Ga₄Se₃S (space group P3m1, No. 156), neutral V(S) defect, 32-atom supercell by HSE06@PBE → computed energy of the lowest unoccupied state relative to the highest occupied state 0.705 eV
HfSn₂S₅Se, P(S) defect (site 3 of 5) in a sheet, 10% P-doped by hybrid DFT (HSE06) → computed energy of the lowest unoccupied state relative to the highest occupied state 0.000 eV
mercuric sulfide (space group P6₃mc, No. 186), neutral V(Hg) defect (site 3 of 3), 36-atom supercell by revPBE → computed energy of the lowest unoccupied state relative to the highest occupied state 0.000 eV
SnSi₃Ge₄ (space group P-43m, No. 215) by LDA (VWN) → computed energy of the lowest unoccupied state relative to the highest occupied state 0.177 eV
In₆As₅Sb (space group Pm, No. 6), Cd(In) defect (site 3 of 6), 16.7% Cd-doped by DFT (PBE) → computed energy of the lowest unoccupied state relative to the highest occupied state 0.000 eV
GaAl₅P₄Sb₂ (space group P1, No. 1), neutral V(P) defect (site 2 of 4), 24-atom supercell by hybrid DFT (HSE06) → computed energy of the lowest unoccupied state relative to the highest occupied state 0.000 eV, M_tot per cell 1 Bohr magnetons, largest single-site spin moment (m_max) 0.082 Bohr magnetons
In₂Ga₃AlN₆ (space group P3m1, No. 156), neutral V(Ga) defect (site 1 of 3), 36-atom supercell by DFT (PBE) (remark: doubtful: the moment doesn't fit the electron count, so bands are partly filled on this k-mesh) → computed energy of the lowest unoccupied state relative to the highest occupied state 0.000 eV
Ge3Si5 (space group P3m1), neutral Si vacancy (site 5 of 5), 32-atom cell by DFT (PBEsol) → computed energy of the lowest unoccupied state relative to the highest occupied state 0.000 eV
stannite Cu2HgSnSe4 (space group I-42m) by PW91 → computed energy of the lowest unoccupied state relative to the highest occupied state 0.000 eV
SnGeO₄ (space group Cmmm, No. 65), Cl(O) defect (next to 1 Ge and 2 Sn), 1-in-16 replacement by PBEsol+D3(BJ) → computed energy of the lowest unoccupied state relative to the highest occupied state 0.000 eV
Hg₃SeTe₂ (space group P3m1, No. 156), Bi(Se) defect, 1-in-4 replacement by rev-vdW-DF2 → computed energy of the lowest unoccupied state relative to the highest occupied state 0.000 eV
ThGa2 (space group I41/amd), In substituting for Ga, under +1.6% of biaxial strain in the (001) plane, 1 in 20 by r2SCANh+D4 → computed energy of the lowest unoccupied state relative to the highest occupied state 0.000 eV
GaBP₂ (space group P-4m2, No. 115), Cd(Ga) defect, 25% Cd-doped by DFT (PBEsol) → computed energy of the lowest unoccupied state relative to the highest occupied state 0.000 eV
PdSeS (space group P21/c), neutral S vacancy, 24-atom cell by DFT (PBEsol) → computed energy of the lowest unoccupied state relative to the highest occupied state 0.096 eV
In₆PAs₅ (space group Cm, No. 8), neutral P(As) defect (site 4 of 5), 36-atom supercell by DFT (PBEsol) → computed energy of the lowest unoccupied state relative to the highest occupied state 0.000 eV
Mg3ZnSi4N8 (space group P1), neutral N interstitial, 32-atom cell by hybrid DFT (HSE06) → computed energy of the lowest unoccupied state relative to the highest occupied state 2.194 eV, M_tot per cell 1 Bohr magnetons, largest single-site spin moment (m_max) 0.200 Bohr magnetons
Mg₂Zn₃O₅ (space group Imm2, No. 44), N(O) defect (site 3 of 3), 10% N-doped by PBEsol+D3 → computed energy of the lowest unoccupied state relative to the highest occupied state 0.000 eV
SnSi₃ (space group P-4m2, No. 115), Bi(Sn) defect, 1-in-8 replacement by revPBE → computed energy of the lowest unoccupied state relative to the highest occupied state 0.000 eV
WMoSe3Te (space group P3m1), neutral W vacancy, 24-atom cell by PBE+D3(BJ) (remark: doubtful: the moment doesn't fit the electron count, so bands are partly filled on this k-mesh) → computed energy of the lowest unoccupied state relative to the highest occupied state 0.000 eV
In2Ga5P5As2 (space group Cm), Ge substituting for As (site 2 of 2), 1 in 6 by PBE+D3(BJ) → computed energy of the lowest unoccupied state relative to the highest occupied state 0.000 eV
KMgP (space group P4/nmm), neutral K vacancy, 24-atom cell by hybrid DFT (HSE06) → computed energy of the lowest unoccupied state relative to the highest occupied state 0.000 eV, largest single-site spin moment (m_max) 0.098 Bohr magnetons
Al₃NPAs (space group P3m1, No. 156), Ge(As) defect, 11.1% Ge-doped by DFT (r2SCAN) → computed energy of the lowest unoccupied state relative to the highest occupied state 0.000 eV
TaNbO₅ (space group Pmc2₁, No. 26), Ru(Ta) defect, 1-in-4 replacement by HSEsol → computed energy of the lowest unoccupied state relative to the highest occupied state 1.786 eV, M_tot per cell 1 Bohr magnetons, largest single-site spin moment (m_max) 0.645 Bohr magnetons
Sn₃Ge₂SiN₈ (space group Pm, No. 6), S(N) defect (site 1 of 8), 12.5% S-doped by DFT-LDA → computed energy of the lowest unoccupied state relative to the highest occupied state 0.000 eV